First-principles data

O₃₁Ti₁₆ (Amm2)
functional: r2SCAN+U
D_calc: 4.13 g/cm³
E_compound − E_competing phases: 47 meV per atom

Al₅Ba₃GaO₁₆Si₂ (P1)
functional: r²SCAN
D_calc: 3.77 g/cm³
E_coh: 6.16 eV per atom